First-principles data

| Formula | Symmetry | Functional | Average volume per atom [Å³/atom] |
|---|---|---|---|
| TaZr₂Mo₅ | I4/mmm | HISS | 17.1 |